formula; system; theory; remark; result
gas-phase reaction MoH2Cp2 + Si(NH2)4 → MoH2(NHSi(NH2)3)Cp + CpH; "second reactant: a molecular model of an amino group; surface modeled: silicon nitride"; transition-state theory with Eckart tunneling on ωB97M-V//ωB97X-D3(BJ); "not checked against measurements; another of the model's groups binds in the highest saddle, which may lie too low"; "log10 k_HPL at 100 °C (k in cm³/molecule/s) -39.3; log10 k_HPL at 200 °C (k in cm³/molecule/s) -34.3; log10 k_HPL at 300 °C (k in cm³/molecule/s) -31.0; log10 k_HPL at 400 °C (k in cm³/molecule/s) -28.7"
gas-phase reaction NH3 + SiF(OSiH3)3 → HF + Si(NH2)(OSiH3)3; "second reactant: a molecular model of a fluoride; surface modeled: silica"; transition-state theory with Eckart tunneling on PBE0-D3(BJ)//ωB97X-D3(BJ); not checked against measurements; "log10 k_HPL at 100 °C (k in cm³/molecule/s) -27.0; log10 k_HPL at 200 °C (k in cm³/molecule/s) -24.3; log10 k_HPL at 300 °C (k in cm³/molecule/s) -22.4; log10 k_HPL at 400 °C (k in cm³/molecule/s) -21.1"
the gas-phase oxidative addition MoCp2 + CH4 → MoH(CH3)Cp2; -; transition-state theory with Eckart tunneling on r2SCAN-D4//ωB97X-D3(BJ); "the same calculation in ωB97M-V missed its lab check on rates; needs a change of spin, so may be far slower; may be far slower at low pressure"; "decadic logarithm of the infinite-pressure rate coefficient in cm³ s⁻¹ molecule⁻¹ for the singlet route at 100 °C -21.7; decadic logarithm of the infinite-pressure rate coefficient in cm³ s⁻¹ molecule⁻¹ for the singlet route at 200 °C -20.1; decadic logarithm of the infinite-pressure rate coefficient in cm³ s⁻¹ molecule⁻¹ for the singlet route at 300 °C -19.0; decadic logarithm of the infinite-pressure rate coefficient in cm³ s⁻¹ molecule⁻¹ for the singlet route at 400 °C -18.2"
ligand redistribution SiH2I2(g) + Zn(C2H5)2(g) → SiH2ICH2CH3(g) + Zn(C2H5)I(g); -; transition-state theory with Eckart tunneling on PBE0-D3(BJ)//ωB97X-D3(BJ); not checked against measurements; "log10 k_HPL at 100 °C (k in cm³/molecule/s) -23.4; log10 k_HPL at 200 °C (k in cm³/molecule/s) -21.9; log10 k_HPL at 300 °C (k in cm³/molecule/s) -20.8; log10 k_HPL at 400 °C (k in cm³/molecule/s) -20.1"